First-principles data

[r²SCAN] amorphous InGaZnO4 (cooled at 3 K/ps), O atom (bonded to 2 In and 2 Ga; to 1 In and 2 Ga without the defect; 3.53 Å from the defect) at an O vacancy (charge +2; the missing O was bonded to 2 In, 1 Ga and 1 Zn; nearest metals In at 2.0 Å, Zn at 2.1 Å, Ga at 2.3 Å, In at 2.8 Å and In at 2.8 Å) (remark: not checked against measurements; a learned potential made the glass; includes a lasting rearrangement of the glass; without the cell's charged background, about 0.2 eV higher per unit of positive charge; with the core hole its sign may differ): initial-state O 1s core-level binding energy shift relative to the O average in the defect-free film = 0.19 eV, O 1s BE shift (initial state only, same atom, defective minus pristine) = -0.02 eV
[r²SCAN-D4//ωB97X-D3(BJ)] gas-phase EI fragmentation CF2BrCF2Br + e⁻ → [CF2Br]⁺ + CF2Br + 2e⁻, parent molecule: 1,2-dibromotetrafluoroethane: thermochemical threshold E_th(0 K) = 11.80 eV
[r²SCAN molecular dynamics] p(2×2) asymmetric-dimer model of clean Si(100), one impact of a neutral 5 eV H atom, at normal incidence, aiming point 0.1 Å from the highest Si atom, line of incidence 0.10 Å from surface Si and 1.82 Å from Si at a depth of 1.4 Å, substrate at 0 K, depths relative to the highest substrate atom, positive into the substrate (remark: one trajectory, not a mean): potential energy change ΔV at 0.3 fs along the trajectory = -0.13 eV, potential energy change ΔV at 2.3 fs along the trajectory = -0.57 eV, potential energy change ΔV at 4.1 fs along the trajectory = -2.31 eV, potential energy change ΔV at 5.8 fs along the trajectory = -1.43 eV, potential energy change ΔV at 6.9 fs along the trajectory = 4.74 eV, potential energy change ΔV at 8.7 fs along the trajectory = -2.73 eV
[DD-r²SCAN] corundum (aluminium oxide), sulfur at the oxygen position, total spin moment of 1 μB in the +5 charge state and 0 μB in the +4 charge state (remark: it has rearranged away from the named sites; an unsure charge correction; such values missed their lab check): E_em^vert (e⁻ capture, initial q = +5) = 6.51 eV, vertical optical transition energy for electron ionization at q = +4 = 9.72 eV, photon energy of vertical emission on hole capture at charge +4, if radiative = 0.42 eV, vertical optical transition energy for hole ionization at q = +5 = 3.64 eV
[rev-vdW-DF2//r²SCAN+rVV10] bare Co(0001), reaction Zr(NMe2)4 → C8H23N4Zr* + H* (by C-H scission; Zr(NMe2)4 = tetrakis(dimethylamido)zirconium), 0.84 nm² cell (remark: r2SCAN+rVV10 missed its lab check on barriers; crowded by its periodic images): surface reaction barrier starting from the adsorbed state = 0.68 eV, apparent barrier (transition state vs. separated reactants) = -1.68 eV
[r²SCAN+rVV10] organosilicate glass (SiCOH) with CH2 as a quarter of its bridges (modelled as Si32C16O48H32), reaction Si-C + H2 → Si-H + H-C of one molecule with one Si-C bond, at one 1.88 Å bond picked for a low transition state, with the attacked Si bonded to 1 O and 3 C, and the leaving C to 2 H and 2 Si at angles of 107°, 108° and 117° to the bond, in the product (remark: the glass is a bond-switching model): q_Bader(attacked Si) = 2.89 e, net Bader charge on the departing C = -0.67 e, q_Bader(attacking H of the molecule) = -0.68 e, Bader charge on the transferred H atom = 0.00 e
[PBEsol] a single Ta adatom on graphene, unreacted with the surface (remark: the same calculation in r2SCAN+rVV10 missed its lab check): energy released on adsorbing a free atom from vacuum (positive if exothermic) = 2.20 eV
[detailed balance with unit sticking on optB88-vdW//rev-vdW-DF2] CH3F/Pt(111) (remark: the same calculation in rev-vdW-DF2 missed its lab check on binding energies): log10 of the thermal desorption rate constant k_des in s⁻¹ at 200 °C = 11.6, log10 of the thermal desorption rate constant k_des in s⁻¹ at 300 °C = 12.0, log10 of the thermal desorption rate constant k_des in s⁻¹ at 400 °C = 12.1
[HSE06 on r²SCAN geometries] InP (F-43m) with Mg on 3.7% of the In sites (7.3×10²⁰ cm⁻³), periodic array of neutral dopants, at the undoped r2SCAN+rVV10 lattice, no spin-orbit coupling (remark: not checked against measurements): height of the valence-band maximum (VBM) above the Fermi energy = 0.201 eV, distance of the Fermi level below the bottom of the conduction band = 1.624 eV
[r²SCAN molecular dynamics] α-cristobalite SiO2(101) with 4.9 × 10¹⁴ F atoms/cm², recoil ejection of O from the surface, kick 50° from the outward normal at a random open azimuth to the O atom, which has 2 O-Si bonds to the surface and lies 1.42 Å below the highest atom, 1.63 nm² cell at 0 K, one trajectory after a recoil of 14.05 eV: potential energy change ΔV at 136.83 fs along the trajectory = 12.26 eV, potential energy change ΔV at 163.83 fs along the trajectory = 11.36 eV
[optB88-vdW//rev-vdW-DF2] reaction Al(N(CH3)2)(iPr-amd)* → Al(N(CH3)2)* + iPr-amd* on Al/Ni-terminated NiAl(110), iPr-amd: N,N'-diisopropylacetamidinate (remark: the same calculation in rev-vdW-DF2 missed its lab check; the saddle has no imaginary mode on a rigid slab; DFT didn't follow the whole path): forward activation barrier from the adsorbed reactant = 1.47 eV
[PBE0-D3(BJ)/SMD//B3LYP-D4 with no outer waters] [Zn(H2O)6]²⁺ + C3H3N2⁻ = [Zn(C3H4N2)(OH)(H2O)3]⁺ + 2 H2O (aqueous), ligand, in any protonation state: imidazole (remark: the same calculation in ωB97M-V/SMD missed its lab check; the method's mean absolute error on like measurements is 8.8 log units): binding constant expressed as log10 K at 25 °C = 14.7
[r²SCAN with spin–orbit coupling + Boltzmann transport with a constant mean free path] Ta3Ru5B2 in P4/mbm, r2SCAN structure (remark: the same calculation in r2SCAN missed its lab check; so anisotropic that a polycrystal's value can lie far from the mean): normal Hall coefficient at 295 K (low field along a, negative for n-type conduction) = -7.20 ×10⁻¹⁰ m³/C, ordinary Hall coefficient R_0 in the low-field limit (T = 295 K, H ∥ c, negative for electrons) = 96.7 ×10⁻¹⁰ m³/C, directional mean of the ordinary Hall coefficient for ω_cτ ≪ 1 at 295 K (R_H < 0 for electrons) = 27.4 ×10⁻¹⁰ m³/C
[r²SCAN-D4//ωB97X-D3(BJ)] gas-phase dissociation tBu-dad → (CH3)3CNCHCHNC(CH2)(CH3)2 + H, parent molecule: 1,4-di-tert-butyl-1,4-diazabutadiene (remark: not checked against measurements): bond dissociation energy at 0 K = 4.11 eV
[HSE06] interstitial H near the interfaces of SiO2 on 4H-SiC(0001) and (000-1), 1.2 Å into the amorphous SiO2 from interface 1, the Si face, (0001), of 4H-SiC against SiO2, bonded to 1 C at charge +2, bonded to 1 Si at charge -1 (remark: one site in one model): total spin magnetization in charge state 0 = 1 Bohr magnetons, nearest-neighbour distance of the H atom (H–C), q = 0 = 1.094 Å, IAO charge on the hydrogen atom (q = 0) = 0.20 e, Hirshfeld spin population of the most spin-polarized atom, Si, charge state 0 = 0.53 Bohr magnetons
[PBE0-D3(BJ)//ωB97X-D3(BJ)] dissociative ionization of gaseous NiPr by electron impact to give CH3CHN + CH3⁺ + 2 e⁻, parent molecule: isopropylnitrene (remark: not checked against measurements): thermochemical threshold E_th(0 K) = 10.93 eV